First-principles data

Compound & Space group & Case & Method & Remark & Result \\
\hline
monoclinic ordered AlP₀.₂₅Sb₀.₂₅As₀.₅ & Cm & - & PET-MAD-S 1.6 (machine-learned potential) & - & mean atomic volume 23.8 A^3/atom \\
CdO & - & (110) thin film, about 9 Å thick, with Mg for the outermost Cd & WC & - & EA 4.24 eV \\
cubic PbInTa₆ & Pm3̄ & neutral vacant Pb site (VPb), 32-atom cell, from the pure elements & AM05 & doubtful: it includes the strain energy of another functional's geometry & ΔEf 3.47 eV \\
tetragonal ordered AlP₀.₈As₀.₂ (1 0 0) & I4̄ & 13.1 Å film & DFT (PBEsol) & - & ionization potential (IP) 5.11 eV \\
cubic ordered SnTe₀.₇₅Se₀.₂₅ & Pm3̄m & - & DFT (PBE) & - & theoretical density 6.140 g cm⁻³; average nearest-neighbour interatomic distance 3.164 Å; a-axis lattice constant 6.327 Å; avg. distance from Te to its 6 NNs 3.164 Å; avg. distance from Se to its 6 NNs 3.164 Å \\
monoclinic ordered Sn₂.₅Ge₀.₅N₄ & Pm & - & PET-MAD-S 1.6+D3(BJ) (machine-learned potential) & - & mean atomic volume 15.7 A^3/atom \\
Ge11Si4C & Pm & neutral Ge vacancy (site 7 of 11), 32-atom cell, from the pure elements & DFT (PBEsol) & doubtful: it includes the strain energy of another functional's geometry & ΔEf 2.28 eV \\
tetragonal LaC₂ (1 1 0) & - & 16.8 Å film & r2SCAN meta-GGA & - & vacuum work function 2.21 eV \\
rhombohedral InSe & - & atomically thin sheet, 3 layers & r2SCAN+D3(BJ) & - & ionization potential (IP) 5.75 eV \\
antiperovskite Na₃OCl & - & neutral vacant Cl site (VCl), 40-atom cell & r2SCAN meta-GGA & - & average outward relaxation of the first-neighbor shell around the defect 0.021 Å; max. displacement of host atoms 0.021 Å \\
W2MoGeSi5 & Fmm2 & neutral Ge-on-W antisite, 27-atom cell, from the pure elements & PET-OMat-S (machine-learned potential) & - & ΔEf 4.49 eV \\
2H-Si₀.₅Ge₀.₅ (101̄0) & - & 6.8 Å film, hydrogen-capped & DFT (PBEsol) & - & nucleus-to-nucleus film thickness excluding hydrogen atoms 4.446 Å; minimum pair distance r_min (H atoms omitted) 2.390 Å \\
InGaS2 & P-3m1 & sheet, 1 layer & PBE+D3(BJ) & doubtful & EA 4.54 eV \\
NiAs-type VP (101̄0) & - & 8.0 Å film & MACE-MPA-0 (machine-learned potential) & - & γ_surf 1.65 J/m² \\
monoclinic Zn₅MgS₂Se₃Te & Pm & - & r2SCAN meta-GGA & - & avg. distance from Zn to its 4 NNs 2.457 Å; avg. distance from Mg to its 4 NNs 2.538 Å \\
zinc-blende GaP & F-43m & neutral Ga vacancy, 32-atom cell, Ga-rich & RPBE & doubtful: it includes the strain energy of another functional's geometry & ΔEf 3.84 eV \\
monoclinic ordered Mg₀.₂₅Cd₀.₇₅Se₀.₅Te₀.₂₅S₀.₂₅ & Pm & - & DFT (PBE) & - & mean atomic volume 30.0 A^3/atom \\
orthorhombic Ga₃P₂As & Imm2 & - & DFT (PBEsol) & - & formation energy -0.37 eV per atom \\
rock-salt SnSe & Fm3̄m & Ga substituting for Sn (GaSn), 1 in 16 & DFT (PBEsol) & - & substitution energy E_sub 0.29 eV \\
rhombohedral Al₄RhCo (112̄0) & R3̄m & 4.1 Å film & DFT (PBE) & - & calculated band gap Eg 0.00 eV \\
monoclinic ordered Zr₀.₂₅Hf₀.₇₅N & C2/m & - & DFT (PBEsol) & - & formation energy -1.98 eV per atom \\
TiAl3 & C2/m & neutral Ti vacancy, 24-atom cell, Ti-rich & r2SCAN meta-GGA & - & ΔEf 2.27 eV \\
orthorhombic ZnSb & Pbca & (001) surface, 12.3 Å film & DFT-LDA & - & ionization potential (IP) 4.65 eV \\
dhcp Co (0001) & P6₃/mmc & 4.0 Å film & DFT-LDA & - & net spin moment 1.65 μB per atom \\